Simulation summary

## KGdCo2O6 (space group P4/mmm)
DFT-PBEsol results
volume per atom: 10.5 Å³ per atom

## Ta3SbO10 (space group #6), uniaxial [100] strain of +1.6%
HSE06@PBE results
calculated direct band gap: 3.929 eV

## W2MoReSe8 (space group P3m1), at 2 GPa
DFT-PBE results
net magnetization: 0.00 μB/atom

## AlBNP (space group #156)
PBEsol+SOC results
calculated direct band gap: 1.245 eV

## sodium manganese dioxide (space group #2)
DFT-PBE results
lattice parameter a: 2.852 Å
b-axis lattice constant: 3.264 Å
c lattice constant: 5.576 Å
mass density: 4.054 g cm⁻³
average nearest-neighbor distance: 2.030 Å
experiment: NaMnO2 (β, Pmmn): density 4.2 g/cm³

## ZrHfCo4Si4 (space group #65), uniaxial [010] strain of +1.5%
MACE-MPA-0 (machine-learned potential) results
volume per atom: 13.6 Å³ per atom

## indium antimonide (space group #59)
DFT-PBE results
mass density: 6.808 g cm⁻³
average nearest-neighbor distance: 3.064 Å
lattice parameter a: 4.317 Å
b-axis lattice constant: 6.084 Å
c lattice constant: 4.394 Å
mean In-site bond distance (CN = 6): 3.081 Å
experiment: InSb (zinc blende, F-43m): density 5.789 g/cm³

## calcite-type zinc carbonate, -3% (10-10) biaxial strain
DFT-PBE results
calculated band gap: 3.67 eV

## Ti4GaC2Bi (space group #187), uniaxial [0001] strain of +0.75%
DFT-PBE results
volume per atom: 15.0 Å³ per atom

## CaCdAsBr (space group Pmm2)
revTPSS results
volume per atom: 35.4 Å³ per atom

## TiHfN (space group #31), +1.2% (010) biaxial strain
PET-OMAD-S (machine-learned potential) results
volume per atom: 13.6 Å³ per atom

## Nb2Zr2HfN5 (space group #107)
SevenNet-l3i5 (machine-learned potential) results
remark: without LO-TO splitting
ω_max(Γ): 513 cm⁻¹

## In2CN (space group #123)
DFT-PBE results
remark: without LO-TO splitting
ω_max(Γ): 451 cm⁻¹

## Hf2SrBaO6 (space group #123), uniaxial [001] strain of -1%
DFT-PBE results
calculated direct band gap: 3.855 eV

## InTi3 (space group #194), cell parameters taken from Ti3Al
rev-vdW-DF2 results
remark: doubtful
near-Fermi-level density of states (DOS, window half-width ≈ 0.2 eV): 0.769 states/eV per atom

## Al8Ni4Th (space group #139)
DFT-r2SCAN results
volume per atom: 14.6 Å³ per atom